Calculated properties

Task: estimate the CCSD(T)//ωB97X-D3(BJ) result for the electron-induced cleavage of a free ZrF₄(CO) molecule into neutral ZrF₄, the CO⁺ fragment ion and 2 outgoing electrons (remark: not checked against measurements).
Answer: thermochemical threshold energy at 0 K 14.28 eV

Q: What does B2GP-PLYP-D3(BJ)//ωB97X-D3(BJ) give for the gas-phase dissociation Co(acac)(C4H6) → Co(C4H6) + acac (acac: acetylacetonato, ligand: butadiene) (remark: not checked against measurements; a ground state's spin is unsure)?
A: The bond dissociation energy at 0 K is 4.45 eV.

Q: What does rev-vdW-DF2 give for CH3CHI adsorbed on Mo(110) precovered with 8.9 Cl per nm² (1.12 nm² cell) (remark: the layer rearranges into a higher form than its reference, and a lower one may exist)?
A: The net Bader charge on the adsorbate is -0.41 e, the work function change on adsorption is 0.13 eV and the highest harmonic wavenumber of the adsorbate is 3039 cm-1.

Q: What does DFT-r2SCAN give for Be migration by the vacancy mechanism in Ta2C (P-3m1) (on Ta's site, paired with a vacancy of Ta) (remark: not checked against measurements; activation energies built on it missed their lab check)?
A: The migration barrier (within the (001) plane) is 3.39 eV, the upper bound on the migration barrier (in all three dimensions) is 5.26 eV and the top of the highest hop in which the guest moves (above the lowest guest-vacancy pair) is 1.34 eV.

Q: What does ωB97M-V/C-PCM//B3LYP-D4 give for Ta–N bond cleavage in TaO(OH)₂-NHTaO(OH)₂ (a cluster model of an oxidized tantalum nitride surface) by HF in aqueous solution (pathway with the entering group first bound to the metal, at 1 M etchant with 3 more explicit waters) (remark: this method missed its lab check; the change with temperature is unreliable; the metal has fewer neighbors than in many solids, so may react far more easily than its film; the metal may hold too few waters; ωB97M-V's barriers on metals are below measured ones; forms with a further bridge, which can be much lower, were left out)?
A: The log10 of the Eyring rate per bond in s⁻¹ (80 °C, 1 mol/L of etchant) is 2.6.

Q: What does r2SCAN+rVV10 give for the reaction O-H* + O-Y(OH)2* → (O)2Y(OH)* + H2O (condensation; following O-H* + YCp3 → O-Y(C5H5)2* + CpH and then O-Y(C5H5)2* + H2O → O-Y(C5H5)(OH)* + CpH and then O-Y(C5H5)(OH)* + H2O → O-Y(OH)2* + CpH; the grafted Y is bonded to two O and one OH of the surface) on non-crystalline SiO₂ bearing 4.1 surface OH groups per nm² (computational cell spanning 1.45 nm^2) (remark: a surface group had already gained or lost an atom, unlike in the equation; may be largely strain; one patch of a glass that a learned potential made; the starting fragment isn't quite the equation's)?
A: The length of the new Y-O bond in the product is 2.15 Å.

Task: estimate the r2SCAN with a full core hole result for an O atom (neighbours Ga at 1.80 Å (which has 4 O), In at 2.09 Å (5 O), In at 2.25 Å (6 O)) in amorphous phase of In-Ga-Zn-O with 1:2:1 cation stoichiometry (quenched sample no. 7, free of defects, convolved with a 1 eV broadening function, energies calibrated on the observed peak of ZnO) (remark: not checked against measurements; a learned potential made the glass).
Answer: peak cross-section of the O K-edge absorption (1st of 3 peaks) 0.92 Mb, peak cross-section of the O K-edge absorption (2nd of 3 peaks) 1.07 Mb and peak cross-section of the O K-edge absorption (3rd of 3 peaks) 0.31 Mb

Q: What does HSE06 on r2SCAN+rVV10 geometries give for polar orthorhombic (Pca21) ZrO₂ with Y on 6.25% of the cation sites and H on 3.12% of the anion sites (zero stress, single Zr₃₀Y₂O₆₂H₂ SQS, homogeneous polarization switching via the tetragonal phase) (remark: not checked against measurements)?
A: The switching barrier is 39.9 meV per formula unit.